Simulation summary

compound  space group  theory  result
RhNiYGe2  P4/nmm  DFT-r2SCAN  interband contribution to ε2 at 3 eV 10; interband contribution to ε2 at 5 eV 8.8
TaLiSe3  C2  DFT-r2SCAN  E_hull 0.0 meV atom⁻¹; atomisation energy per atom 4.44 eV atom⁻¹; calculated density 6.01 g/cm^3; E_form (SOC) -1.018 eV atom⁻¹
CoGd4I5  P-1  r2SCAN+rVV10  E_f -1.21 eV atom⁻¹
Cu5Mg  Cmmm  DFT-r2SCAN  plasma frequency 8.25 eV; Fermi velocity vF (rms) 10.5 ×10⁵ m/s; ρ·λ 7.76 ×10⁻¹⁶ Ω m²; lowest Drude plasma frequency 8.05 eV; maximum plasma frequency 8.43 eV; resistivity × MFP along the best axis 7.52 ×10⁻¹⁶ Ω m²